Computed values

Formula, Case, Theory, Remark, Result
reaction Ru(acac)2(CO)2* → Ru(acac)2(CO)* + CO* on Ru(0001) precovered with 3.8 NH per nm², "1.59 nm² cell, acac: acetylacetonate", harmonic transition-state theory on rev-vdW-DF2, "this method missed its lab check on clean surfaces' barriers; any barrier to entering the layer is left out; may be too fast, as any rise to the separated fragments isn't counted", "log10 of the reaction probability per collision from the gas (300 °C, if the layer doesn't block it) 0.0"
the reaction CO* → C* + O* on Mo(110) precovered with 6.2 Br per nm², 1.12 nm² cell, harmonic transition-state theory on rev-vdW-DF2, "this method missed its lab check on clean surfaces' barriers; the barrier may be too high, as the path starts above the reactants' lowest state; any barrier to entering the layer is left out", "log10 of the reaction probability per collision from the gas (300 °C, if the layer doesn't block it) 0.0"
the reaction RhF6* → RhF5* + F* on Rh(111) precovered with 6.0 NH per nm², 1.01 nm² cell, harmonic transition-state theory on rev-vdW-DF2, "this method missed its lab check on clean surfaces' barriers; the layer rearranges into a higher form than its reference, and a lower one may exist; any barrier to entering the layer is left out; may be too fast, as any rise to the separated fragments isn't counted", "log10 of the reaction probability per collision from the gas (300 °C, if the layer doesn't block it) 0.0"
decomposition of surface-bound IrF6 to surface-bound IrF5 and F on Ir(211) with 3.7 coadsorbed Si atoms per nm², simulation cell of 1.09 nm² in the surface plane, harmonic transition-state theory on RPBE//rev-vdW-DF2, "may be too fast, as any rise to the separated fragments isn't counted; further bonds break past the saddle", log10 of the reaction probability per collision from the gas (300 °C) 0.0